A C atom (in C8H27MoN4; bonded to 3 H and N; one of 8 alike) of reacted Mo(NMe2)4 (turned into C8H27MoN4 (with H3 from the slab, on O)) on O-terminated TiN(111) (1 ML of O on the sites of the next N layer, with H on one third of the O atoms) (θ = 1.08 nm⁻²) was studied in r2SCAN ΔSCF on r2SCAN+rVV10 geometries (remark: not checked against measurements; an idealized termination; other products may be lower), where its initial-state part of the C 1s shift (relative to C bonded to 3 H and N in gaseous Mo(NMe2)4, after adding the adsorbate-free surface's work function) equals 0.80 eV.

Within r2SCAN ΔSCF on r2SCAN+rVV10 geometries, a C atom (bonded to 3 H and C; one of 3 alike) of intact adsorbed tBuNH2 on (2×2)-O_hcp/Ru(0001) at θ_O = 0.25 (θ = 0.99 nm⁻²) (remark: not checked against measurements) is found to have an initial-state part of the C 1s shift (relative to C bonded to 3 H and C in gaseous tBuNH2, after adding the adsorbate-free surface's work function) of 1.19 eV.

A C atom (bonded to 3 C and Ru; one of 2 alike) of intact adsorbed tricarbonyl(2,3-dimethylbutadiene)ruthenium on bare W(110) slab (θ = 0.88 nm⁻²) was studied in r2SCAN ΔSCF on r2SCAN+rVV10 geometries (remark: not checked against measurements; at best metastable, as a reacted form is lower), where its initial-state part of the C 1s shift (relative to C bonded to 3 C and Ru in gaseous Ru(dmbd)(CO)3, after adding the adsorbate-free surface's work function) equals 0.78 eV.

Within r2SCAN ΔSCF, an interstitial C atom in corundum (Al2O3) (charge +2, atom: C with 3 O at 1.42 to 1.51 Å and 1 Al at 1.98 Å, part of the defect) (remark: such values missed their lab check; metastable, as the same atoms form a lower defect) is found to have an initial-state contribution to the C 1s core-level shift relative to substitutional C on the Al site in charge state +1 of -2.72 eV.

A C atom (bonded to 3 H and C; one of 2 alike) of intact adsorbed iPrOH on clean C54-TiSi2(001) (θ = 0.64 nm⁻²) was studied in r2SCAN ΔSCF on r2SCAN+rVV10 geometries (remark: not checked against measurements; the thin slab distorts; the surface is metastable, as it has a lower form), where its initial-state part of the C 1s shift (relative to C bonded to 3 H and C in gaseous iPrOH, after adding the adsorbate-free surface's work function) equals 0.95 eV.

A C atom (in C6H19N3Sb; bonded to 3 H and N; C-N 1.48 Å; one of 2 alike) of reacted Sb(NMe2)3 (turned into C6H19N3Sb (with H from the slab, on O)) on α-cristobalite SiO2(101) with 4.9 single silanols per nm² (coverage 0.61 per nm²) was studied in r2SCAN ΔSCF on r2SCAN+rVV10 geometries (remark: not checked against measurements; other products may be lower), where its initial-state part of the C 1s shift (relative to C bonded to 3 H and N in gaseous Sb(NMe2)3) equals 1.32 eV.